Computed values

calcium palladium zinc arsenide (Ca3Pd2Zn2As4) in P-3m1 | r2SCAN meta-GGA | stiffness matrix element C11 147 GPa | stiffness matrix element C12 72.5 GPa | stiffness matrix element C13 36.4 GPa | stiffness matrix element C33 95.6 GPa | stiffness matrix element C44 27.7 GPa | stiffness matrix element C14 -2.8 GPa
Zr4AlGeC2 in P-6m2 | r2SCAN meta-GGA | nearest-neighbour bond length d(Zr–C) 2.30 angstrom | nearest-neighbour bond length d(Zr–Ge) 2.91 angstrom | nearest-neighbour bond length d(Zr–Al) 3.04 angstrom
rubidium scandium plutonium oxide (Rb2ScPu3O12) in C2 | r2SCAN meta-GGA | volume 18 Å³ per atom
TiRhGa5 intermetallic in P4/mmm | r2SCAN meta-GGA | Ti-3d N(EF) per eV per Ti atom 0.99 | Rh-4d N(EF) per eV per Rh atom 0.26 | Ga-4s N(EF) per eV per Ga atom 0.052 | Ga-4p N(EF) per eV per Ga atom 0.16
AsBa6NP2 in P21/c | r2SCAN+rVV10 | energy spacing of the two uppermost valence bands 0.00 eV
lithium thallium niobium sulfide (Li2TlNbS4) in I-42m | r2SCAN meta-GGA | in-plane electron effective mass m*ab 2.0 m_0 | electron effective mass along c 1.3 m_0
strontium zinc platinum oxide (Sr2ZnPtO6) in R-3 | r2SCAN meta-GGA | N(EF) with SOC 0.34 per eV per atom
Au5AlSn2 in C2/m | r2SCAN meta-GGA | Au-5d N(EF) per eV per Au atom 0.079 | Al-3p N(EF) per eV per Al atom 0.37 | Sn-5s N(EF) per eV per Sn atom 0.093 | Sn-5p N(EF) per eV per Sn atom 0.43
F5LiTe in Cc | r2SCAN with spin–orbit coupling | band gap Eg including spin-orbit coupling (r2SCAN) 6.01 eV
FrCuCm2S4 in Cmcm | r2SCAN+rVV10 | Bader partial charge averaged over Fr sites 0.79 e | Bader partial charge averaged over Cu sites 0.47 e | ⟨q_Bader⟩(Cm) 1.83 e | Bader partial charge averaged over S sites -1.23 e
Ba2CuTaS6 in P-3m1 | r2SCAN meta-GGA | Bader partial charge averaged over Ba sites 1.55 e | Bader partial charge averaged over Cu sites 0.73 e | Bader partial charge averaged over Ta sites 2.21 e | Bader partial charge averaged over S sites -1.01 e
rubidium zinc cobalt fluoride (Rb2ZnCo3F12) in P-1 | HSE06 hybrid DFT | calculated E_gap 1.6 eV
strontium cadmium phosphide (SrCd2P2) in P-3m1 | r2SCAN meta-GGA | E_hull 0.0 meV per atom | cohesive energy (E_coh) 2.89 eV per atom | ρ 5.18 g cm⁻³
SrRhInSn intermetallic in R3m | r2SCAN meta-GGA | EFG Vzz (In) 17.3 ×10²¹ V/m² | ηQ(In) 0.00 | In quadrupolar coupling constant CQ (absolute value) 324 MHz | highest nuclear quadrupole resonance frequency of indium 54.0 MHz | EFG Vzz (Sn) 6.94 ×10²¹ V/m² | ηQ(Sn) 0.00
Ba4U3O10 in C2 | r2SCAN+U | ⟨V_Bader⟩(Ba) 25.9 Å3 | ⟨V_Bader⟩(U) 16.5 Å3 | ⟨V_Bader⟩(O) 16.0 Å3
calcium magnesium manganese chloride (CaMgMnCl6) in P42nm | r2SCAN+U | in-plane electron effective mass m*ab 27 m_0 | electron effective mass along c 2.6 m_0